Simulation summary

(001) silicon with a Si4O5N2 overlayer, Si dangling bond (backed by three Si, a model of the Pb1 centre) near the interface, 1.0 Å into the Si from interface 2, total charge 0, reaction: among the atoms of Si-F + H2O, a step that breaks Si-F and Si-O and forms Si-O and Si-F; r2SCAN (remark: one path at one site in one model; not checked against measurements); initial-state energy E_IS referenced to the isolated neutral passivated dangling bond and H2O(g) -0.31 eV; relative energy of the final state (zero = neutral passivated site alone + H2O gas) 0.51 eV
hydroxylated monoclinic HfO2(001), with 7.6 bridging OH per nm², band of the bend of OH bonded to two Hf (mixed with the bend of OH bonded to three Hf; the 4th highest in wavenumber of 5 such; one mode per cell) at the reacting site after the step O-H* + HfCl4 → O-HfCl3* + HCl, 1.1 nm² cell; rev-vdW-DF2 (remark: not checked against measurements; the product may have lower forms; less sure, as it couples to atoms that were held); IR intensity per cell from the dynamic dipole normal to the surface 19 km/mol
OH-terminated amorphous SiO2 (4.1 OH nm⁻²), reacted SiF2 (inserted into a surface Si-O bond), adsorbed at an areal density of 0.69/nm²; r2SCAN on r2SCAN+rVV10 geometries (remark: one small patch, and a learned potential made the glass; the surface is metastable, as it has a lower form; other products may be lower); E_vac(with adsorbate) − E_vac(without adsorbate) 0.55 eV
otherwise H-covered Si(001)-2×1, reaction SiH3Cl(g) → SiH3* + Cl* (dissociative adsorption) at neighbouring atoms of two dimers in one row (bare Si and bare Si), 2.36 nm² cell; ωB97M-V//r2SCAN+rVV10 (remark: r2SCAN+rVV10 missed its lab check on barriers); transition-state energy relative to the adsorbed state 0.01 eV; ΔE_TS with reactants at infinite separation as reference -0.39 eV; barrier for the reverse reaction 2.49 eV; E_a,overall (largest energy increase from any state to a later one) 0.01 eV
amorphous InGaZnO4 (cooled at 3 K/ps), Ga atom (bonded to 4 O; 3.47 Å from the defect) at an O vacancy holding one H (charge +1; as H on metal; the missing O was bonded to 3 In; nearest metals In at 1.9 Å, In at 2.2 Å, In at 2.3 Å, Ga at 2.9 Å and Ga at 3.5 Å); r2SCAN (remark: such values missed their lab check; a learned potential made the glass); ⁷¹Ga quadrupolar coupling constant C_Q 11.0 MHz; electric field gradient asymmetry parameter 0.47
3-cation-layer CeO2(100) slab (fluorite, Fm-3m) in vacuum, without adsorbed species; one-shot HSE06 on r2SCAN+rVV10 orbitals and geometries (remark: not checked against measurements); γ_surf (mean of both faces) 1.41 J/m²; energy relative to the bulk cubic (fluorite, Fm-3m) phase 860.9 meV per cation
ordered PbZr0.5Ti0.5O3 (No. 160), Mo interstitial; DD-RSH-CAM (remark: a lower state may be missing; less sure for a partly filled d or f shell; this method missed its lab check); (3+/4+) defect level above the top of the valence band 2.14 eV; (3+/4+) defect level below the bottom of the conduction band 2.25 eV; (2+/3+) defect level above the top of the valence band 2.87 eV; (2+/3+) defect level below the bottom of the conduction band 1.51 eV; (1+/2+) defect level above the top of the valence band 3.20 eV; (1+/2+) defect level below the bottom of the conduction band 1.19 eV
the gas-phase dissociation SiMe2(OSiH3) → SiMe2 + SiH3O; ωB97M-V//ωB97X-D3(BJ) (remark: not checked against measurements); bond dissociation energy D_0 4.39 eV
uncovered (111) face of copper, Cl atom (in ClSi; bonded to Si) of reacted SiCl2 (split into ClSi (on Cu) and Cl (on Cu)), adsorbed at an areal density of 1.14/nm²; r2SCAN on r2SCAN+rVV10 geometries (remark: other products may be lower); ground-state partial charge on Cl from Bader analysis -0.73 e; final-state partial charge on Cl from Bader analysis, including the charge of the core hole -0.10 e; extra electrons in the adsorbate's Bader volumes with the core hole relative to the ground state (overestimate of charge transfer) 0.92
amorphous mixed oxide of indium, gallium and zinc in the atomic proportions 4:2:3, O atom (bonded to 2 In and 1 Ga at 1.81 to 2.08 Å), no defects, quench #1; LAK on r2SCAN geometries (remark: such values missed their lab check; a learned potential made the glass); ¹⁷O quadrupolar coupling constant C_Q 4.65 MHz
cubic scandium(III) oxide (No. 206), Mo dopant on a Sc site, substitutional site 8a, coordination number 6 with O ligands, mean bond length at the site 2.12 Å; G₀W₀@r2SCAN + r2SCAN relaxation energies (remark: less sure for a partly filled d or f shell; the host's gap may be too narrow; not converged with the cell's size; not checked against measurements); (2+/3+) defect level above the top of the valence band 1.98 eV
an extra Al atom in hydrogenated amorphous silicon nitride (SiN:H) with 20% H, Fermi level at mid-gap; HSE06 on r2SCAN geometries (remark: not checked against measurements; the glass is a bond-switching model; the guest binds to a flaw of the glass in some cells); most stable charge state 1 e
gaseous SnMe(OH)3, name: trihydroxo(methyl)tin; ωB97M-V without VV10//ωB97X-D3(BJ); total dipole moment 0.46 D
gas-phase reaction Hf(CH3O)3Cp + B(OH)(OSiH3)2 → Hf(OB(OSiH3)2)(CH3O)2Cp + CH3OH, second reactant: a molecular model of boron's hydroxyl; surface modeled: silica; transition-state theory with Eckart tunneling on r2SCAN-D4//ωB97X-D3(BJ) (remark: not checked against measurements; overstated, as the saddle lies below the reactants); decadic logarithm of the reaction rate constant in cm³ per molecule per second at 100 °C in the high-pressure limit -14.8; decadic logarithm of the reaction rate constant in cm³ per molecule per second at 200 °C in the high-pressure limit -15.4; decadic logarithm of the reaction rate constant in cm³ per molecule per second at 300 °C in the high-pressure limit -15.7; decadic logarithm of the reaction rate constant in cm³ per molecule per second at 400 °C in the high-pressure limit -15.9
zinc-blende GaAs (F-43m), Ga on As's site, charge -1, spin 1/2, about C3v symmetry, nucleus: Ga with 4 Ga at 2.38 to 2.55 Å, part of the defect and with the most spin; HSE06; local spin population from Voronoi analysis 0.235 electrons; net p-electron spin within the atom's projector augmented-wave sphere 0.197 electrons; d-projected spin magnetization within the atom's PAW sphere 0.012 electrons
a-SiOCN containing 11 at.% H (Si40O40N18C10H14 cell), reaction Si-N + H2O → Si-OH + H-N of one molecule with one Si-N bond, at one 1.72 Å bond picked as typical, with the attacked Si bonded to 2 O and 2 N, and the leaving N to 3 Si at angles of 122° and 127° to the bond, with the molecule beside it, before it reacts; r2SCAN+rVV10 (remark: the glass is a bond-switching model); Bader charge on the attacked Si atom 3.18 e; Bader charge of the leaving nitrogen -2.30 e; AIM charge on the oxygen atom from the reactant molecule -1.27 e; Bader charge q(H) of the transferred atom 0.64 e
gas-phase ion-pair formation e⁻ + Zr(OtBu)2 → Zr(OtBu)⁺ + OtBu⁻ + e⁻; ωB97M-V//ωB97X-D3(BJ) (remark: not checked against measurements; spin-contaminated); thermodynamic threshold energy at 0 K 9.09 eV
Si(OEt)4 adsorbed on Mo(110), with half a layer of O in threefold hollows (2×1), coverage 0.89 per nm², reacted: split into SiC6H15O3 (on Mo and O) and C2H5O (on Mo), 1 Si-O bond opened; r2SCAN+rVV10 (remark: not checked against measurements; other products may be lower); reactive adsorption energy from the gas (negative if exothermic) -2.77 eV
fluorine-passivated β-Ga2O3(010) with 11.6 fluorine atoms per nm², reaction Ga(OiPr)3* → Ga vacancy + Ga(OiPr)3(g) at a top Ga atom (originally bonded to 3 F and 2 O), surface area of 1.37 nm² per cell; ωB97M-V//r2SCAN+rVV10 (remark: not checked against measurements; a state may be metastable; the surface is metastable, as it has a lower form); energy required for desorption of the etch product 5.78 eV
gas-phase reaction Ti(OEt)4 → Ti(OH)(OEt)3 + C2H4; r2SCAN-D4//PBE0-D3(BJ) (remark: not checked against measurements); Δ‡H at 298 K (one step) 244.3 kJ/mol
Co(iPr-dad)2 adsorbed on Al/Co-terminated CoAl(110), iPr-dad: 1,4-diisopropyl-1,4-diazabutadiene; optB88-vdW//rev-vdW-DF2 (remark: the same calculation in rev-vdW-DF2 missed its lab check on binding energies); Gibbs free energy change on adsorption (harmonic) at 200 °C and 10 Pa -0.26 eV; Gibbs free energy change on adsorption (harmonic) at 300 °C and 10 Pa 0.13 eV; Gibbs free energy change on adsorption (harmonic) at 400 °C and 10 Pa 0.51 eV
Mo at the (10-11)[1-210] symmetric tilt grain boundary in hcp Ru, 1.52 solute atoms per nm²; PBEsol (remark: the same calculation in r2SCAN missed its lab check); minimum segregation energy over all sites, relative to the most stable bulk Ru site (negative if bound) -0.24 eV
zinc-blende indium monophosphide (No. 216), Li dopant on an In site, most stable geometry for each charge state; r2SCAN; one third of the trace of the isotropic elastic dipole tensor, Tr(P)/3, in the -2 charge state with the Fermi energy at the valence-band edge (positive if the defect expands the lattice) -3.6 eV
extra gallium atom in phosphosilicate glass with a 1:8 P-to-Si ratio, for q = 0, averaged over cells with only the lowest-energy site of each counted; DD-PBE0 on r2SCAN geometries (remark: not checked against measurements; the glass is a bond-switching model); incorporation energy relative to an isolated Ga atom -0.20 eV